ordered NiGe₀.₅Si₀.₅ (0 1 0) in Pmc2₁, 5.6 Å slab | PBE | total density of states (TDOS) at E_F 0.650 states/eV per atom
titanium disilicide (TiSi₂) in Immm | PBE | total density of states (TDOS) at E_F 0.466 states/eV per atom | mean Fermi speed 6.083 10⁵ m/s
cobalt monoboride (CoB) in Pnma, (1 0 0) slab, 10.2 Å slab | LDA | total density of states (TDOS) at E_F 0.427 states/eV per atom
ZrNb2 in Fmmm, (010) surface, 4.9 Å film | r²SCAN+SOC (remark: doubtful) | total density of states (TDOS) at E_F 1.615 states/eV per atom
hafnium nitride (HfN) in P6₃/mmc, (101̄0) slab, 10.8 Å slab | PBEsol | total density of states (TDOS) at E_F 0.398 states/eV per atom
MnP-type nickel monosilicide in Pnma | LDA | total density of states (TDOS) at E_F 0.264 states/eV per atom
RuCo₂ (0001) in P3̄m1, 6.1 Å slab | LDA (remark: not the ground state) | total density of states (TDOS) at E_F 1.298 states/eV per atom | spin polarisation of the electronic states near the Fermi level -21.53 % | max. atomic spin moment m_s 1.159 μ_B
ZrTa (0 1 0) in Cmmm, 7.2 Å slab | PBEsol (remark: doubtful) | total density of states (TDOS) at E_F 1.696 states/eV per atom
indium phosphide (InP) in P4/nmm | LDA (remark: doubtful) | total density of states (TDOS) at E_F 0.260 states/eV per atom
barium monosilicide (BaSi) in Cmcm, (0 0 1) slab, 10.2 Å slab | PBEsol | total density of states (TDOS) at E_F 0.669 states/eV per atom
fcc cobalt (1 1 1), 16.1 Å slab | WC | total density of states (TDOS) at E_F 0.941 states/eV per atom | spin polarisation of the electronic states near the Fermi level -65.91 % | max. atomic spin moment m_s 1.751 μ_B
NbSiC₂, thin film exposing the (112̄0) face, t ≈ 8 Å, outermost Nb atoms replaced with Ta | PBEsol | total density of states (TDOS) at E_F 0.242 states/eV per atom
CoFe, (110) film, about 12 Å thick, with Ti for the outermost Fe | r2SCAN (remark: doubtful) | total density of states (TDOS) at E_F 0.390 states/eV per atom | spin polarisation of the electronic states near the Fermi level 4.63 % | max. atomic spin moment m_s 3.103 μ_B
TaMo (1 0 0) in Cmmm, 11.3 Å slab | PBEsol | total density of states (TDOS) at E_F 1.109 states/eV per atom
tungsten (W), (1 1 1) slab, 21.1 Å slab | r²SCAN+SOC | total density of states (TDOS) at E_F 0.373 states/eV per atom
TaNbSb2 in Imm2, (100) surface, 3.7 Å film | PBEsol | total density of states (TDOS) at E_F 1.411 states/eV per atom
Ni in Fm-3m, (001) surface, 15.8 Å film | r2SCAN | total density of states (TDOS) at E_F 1.193 states/eV per atom | spin polarisation of the electronic states near the Fermi level -77.48 % | max. atomic spin moment m_s 0.864 μ_B
TaNbN2 in P-6m2, (11-20) surface, 7.4 Å film | PBEsol (remark: doubtful) | total density of states (TDOS) at E_F 0.370 states/eV per atom
InBP₂ in R3m | PBEsol | total density of states (TDOS) at E_F 0.089 states/eV per atom
TaSnSe₄ in P2/m, nanosheet, thickness 1 layer | PBE+D3(BJ) | total density of states (TDOS) at E_F 0.489 states/eV per atom
SbGaSe₂Te in R3m, nanosheet, 3 ML | PBE+D3(BJ) | total density of states (TDOS) at E_F 0.140 states/eV per atom
VCoCu (0 1 0) in Imm2, 14.0 Å slab | r²SCAN+rVV10 | total density of states (TDOS) at E_F 0.915 states/eV per atom
Si₂CGe (112̄0) in R3m, 8.4 Å slab | PBEsol (remark: doubtful: the cells may differ in a second way, such as a distortion that only some of them made, so their differences needn't come from the stated change) | total density of states (TDOS) at E_F 0.333 states/eV per atom
ordered Hf₀.₅Ti₀.₅Ge in P2₁/m | PBEsol | total density of states (TDOS) at E_F 0.202 states/eV per atom
Ta5Nb in P2/m, (100) surface, 8.5 Å film | r²SCAN+D3(BJ)-ATM | total density of states (TDOS) at E_F 1.284 states/eV per atom
tantalum disilicide (TaSi₂) in I4/mmm, (0 0 1) slab, 16.3 Å slab | PBE | total density of states (TDOS) at E_F 0.312 states/eV per atom
RuAg2 in Fm-3m, (111) surface, 7.2 Å film | PBEsol | total density of states (TDOS) at E_F 0.841 states/eV per atom | spin polarisation of the electronic states near the Fermi level -67.71 % | max. atomic spin moment m_s 1.779 μ_B
2H-vanadium ditelluride in P6₃/mmc, nanosheet, 4 ML | LDA | total density of states (TDOS) at E_F 0.454 states/eV per atom | spin polarisation of the electronic states near the Fermi level -26.52 % | max. atomic spin moment m_s 0.807 μ_B
tantalum diselenide (TaSe₂) in P6₃/mmc, nanosheet, 3 ML | WC | total density of states (TDOS) at E_F 0.917 states/eV per atom
ScTaRu₂ (1 1 0) in Fm3̄m, 8.9 Å slab | r²SCAN+SOC (remark: doubtful) | total density of states (TDOS) at E_F 0.428 states/eV per atom
FeNbSe4 in Cm, sheet, 3 layers | r²SCAN+rVV10 (remark: doubtful) | total density of states (TDOS) at E_F 0.237 states/eV per atom
BaSnGe₂ in Cmcm | revPBE+D3(BJ) (remark: doubtful) | total density of states (TDOS) at E_F 0.339 states/eV per atom